DFT results

CePtAl2 in Cmcm
functional: DFT-r2SCAN
remark: metallic, and in good metals electrons carry most of the heat
bulk modulus divided by modulus of rigidity: 1.84
longitudinal wave speed cL: 4.30 km/s
speed of sound (transverse waves): 2.41 km/s
Debye velocity: 2.68 km/s
Debye temperature θD: 291 K
κ_min: 0.67 W m-1 K-1

BaSnN2 in I-42d
functional: DFT-r2SCAN
bulk modulus divided by modulus of rigidity: 2.53
longitudinal wave speed cL: 4.60 km/s
speed of sound (transverse waves): 2.34 km/s
Debye velocity: 2.62 km/s
Debye temperature θD: 295 K
κ_min: 0.74 W m-1 K-1